DFT results

compound, theory, lattice parameter a [Å], cell length c [Å], measured
lawrencite (iron(II) chloride), vdW-DF3-opt2, 3.464, 17.469, "a = 3.593, c = 17.58 Å (lawrencite, rhombohedral)"